First-principles data

According to r2SCAN, In3Mg2Ni (Cmcm) has a modulus of the nickel nuclear quadrupole coupling e²Qq/h of 4.88 MHz and a frequency of the uppermost Ni NQR line of 2.57 MHz.